Computed values

r2SCAN+rVV10 run on Zr single atom on pristine 1T-phase HfS2 monolayer, free-standing, at the site where it adsorbs (remark: this method missed its lab check) finished: distance from the sheet's mid-plane = 2.47 Å
rev-vdW-DF2 run on bilayer of α-In2Se3-type In2S3 (fourfold side up) on α-In2Se3-type In2S3 (fourfold side down) sliding from AbBcA BaCcB to AbBcA CbAaC stacking, anion positions in capital letters, lowest atomic plane first (remark: the same calculation in r2SCAN+rVV10 missed its lab check; a layer's own planes slip at some shifts, so it may keep its form only by symmetry; sensitive to the choice of valence shells) finished: width of a shear domain wall (Frenkel-Kontorova model) = 3.40 nm
DFT (PBEsol) run on LuPd3 [Pm-3m], r2SCAN-optimized geometry finished: mean Fermi velocity = 5.80 ×10⁵ m/s
B2GP-PLYP-D3(BJ)//ωB97X-D3(BJ) run on gas-phase dissociative ionization e⁻ + ZrCl3(NHMe) → ZrCl2(NHMe) + Cl⁺ + 2 e⁻ (remark: not checked against measurements) finished: thermochemical threshold energy at 0 K = 17.93 eV
LAK on r2SCAN geometries run on amorphous In-Ga-Zn oxide (In:Ga:Zn = 3:1:1), In atom (neighbours O at 2.08, 2.13, 2.19, 2.22, 2.27 and 2.40 Å; nearest metal Ga at 3.08 Å; 4.6 Å from the defect) at an O vacancy holding two H (charge +1; as two H on metals; the missing O was bonded to 1 In and 3 Zn; nearest metals Zn at 2.0 Å, Zn at 2.1 Å, In at 2.2 Å, Zn at 2.8 Å and Zn at 3.3 Å) (remark: a learned potential made the glass; the structure isn't a minimum in HSE06; this form is never the stable one in HSE06) finished: net s spin on the atom (in its PAW sphere) = -0.002 electrons, net p spin on the atom (in its PAW sphere) = -0.001 electrons, net d spin on the atom (in its PAW sphere) = 0.002 electrons
r2SCAN+rVV10//rev-vdW-DF2 run on Co(iPr-amd)2 adsorbed on Si-terminated CoSi2(111) precovered with 16.1 Si per nm², 1.49 nm² cell, iPr-amd: N,N'-diisopropylacetamidinate (remark: the same calculation in rev-vdW-DF2 missed its lab check on clean surfaces; may be bound too weakly, as this method favours another spin; it binds differently on the clean surface) finished: change in adsorption energy from the clean surface (positive if weaker) = 1.44 eV
HSE06 hybrid DFT run on InGaZnO4 [P2/m], Al on Ga's site next to interstitial F, Ga and Zn ordered in rows, charge +2, spin 3/2, about C1 symmetry, nucleus: Zn with 4 O at 1.94 to 2.00 Å, 4.23 Å from the atom with the most spin (remark: the isotropic part lacks core polarization) finished: isotropic ⁶⁷Zn hyperfine coupling a = -7.72 MHz, axial ⁶⁷Zn hyperfine coupling b (A∥ = a + 2b) = 0.41 MHz
RPBE ΔSCF on r2SCAN+rVV10 geometries run on (2×2)-O_hcp/Ru(0001) at θ_O = 0.25, Cl atom (bonded to 3 Ru of the surface) of reacted SOCl2 (split into OS (on Ru) and 2 × Cl (on Ru)), adsorption density 0.99 nm⁻² (remark: other products may be lower) finished: core-level Cl 2p3/2 binding energy (from the Fermi level, calibrated to one measured line) = 198.50 eV
r2SCAN+rVV10//rev-vdW-DF2 run on PtSi(011) surface step from Si2H6* + F* to SiH3SiH2* + HF* (terminating layer Si, crystal axes b < a < c) (remark: the same calculation in rev-vdW-DF2 missed its lab check; only an estimate, as no saddle converged) finished: activation barrier from the separately adsorbed reactants = 1.07 eV
harmonic transition-state theory on RPBE//rev-vdW-DF2 run on elementary step *Al(CH3) + *H → *Al + *CH4 over Co(0001) finished: log10 of the forward rate constant in s⁻¹ (200 °C, per site at unit coverages) = -9.1, log10 of the forward rate constant in s⁻¹ (300 °C, per site at unit coverages) = -5.3, log10 of the forward rate constant in s⁻¹ (400 °C, per site at unit coverages) = -2.7, log10 of the backward rate constant in s⁻¹ (300 °C, per site at unit coverages) = 0.1
rev-vdW-DF2 run on reaction HCl* + O* → OH* + Cl* on Mo/Si-terminated tetragonal MoSi2(110) (remark: the saddle has no imaginary mode on a rigid slab) finished: Cl-H distance in the transition state (breaking bond) = 1.34 Å, H-O distance in the transition state (forming bond) = 1.79 Å, net Bader charge on the adsorbate in the transition state = -1.42 e, zero-point correction to the forward barrier = 0.00 eV
DFT (PBEsol) run on HfO2 [Pca21], Cr diffusing interstitially, path: the lowest for long-range travel along one line, charge +3 (remark: the supercell may bias an open shell's anisotropy; not checked against measurements) finished: lowest principal value of the saddle's elastic dipole less the ground state's orientation average (positive if it expands the crystal) = -14.2 eV, middle principal value of the saddle's elastic dipole less the ground state's orientation average (positive if it expands the crystal) = -9.9 eV, highest principal value of the saddle's elastic dipole less the ground state's orientation average (positive if it expands the crystal) = 10.6 eV
binary-encounter-Bethe (BEB) theory on Hartree-Fock orbitals with an ωB97M-V threshold run on gaseous Mo(EtCp)2, name: bis(ethylcyclopentadienyl)molybdenum (remark: not checked against measurements; Hartree-Fock's electronic state may differ from DFT's) finished: peak total electron-impact ionization cross section = 37.8 Å², electron energy at the peak of the ionization cross section = 72 eV
ωB97M-V//ωB97X-D3(BJ) run on gaseous OsF2, name: osmium difluoride finished: ground-state spin multiplicity = 5
rev-vdW-DF2//r2SCAN+rVV10 run on Mo(110) (clean surface), reaction Mo(NtBu)2(NMe2)2 → Mo(NtBu)(NMe2)2* + NtBu* (Mo(NtBu)2(NMe2)2 = bis(tert-butylimido)bis(dimethylamido)molybdenum) at a full inhibitor layer of trimethoxy(propyl)silane (bound by Si(nPr)(OMe)3 → SiC5H13O2* + CH2O* + ½ H2; 2.0 per nm²), less one molecule per cell,, 1.54 nm² periodic slab model (remark: not checked against measurements; a structure isn't fully relaxed; the inhibitors move aside, over an unknown barrier; the top may be a constrained point on the way into the layer) finished: transition-state energy (relative to the separated reactants) = 3.25 eV, shift of the transition-state energy by the inhibitor (inhibited less uninhibited surface, each at its best site) = 7.45 eV
PBEsol ΔSCF on r2SCAN+rVV10 geometries run on β-Si3N4(0001) termination carrying 6.0 NH2 + 6.0 NH per nm², O atom (in O2; bonded to O, and to Si of the surface; accepting an H bond from N) of reacted O3 (split into O2 (on Si) and H2NO (with NH2 from the slab, with no bond to the surface)), adsorption density 0.67 nm⁻² (remark: not checked against measurements; other products may be lower; less sure, as electrons probably drifted into a level that the hole pulls down) finished: core-level O 1s binding-energy shift (relative to O bonded to O in gaseous O3) = -4.94 eV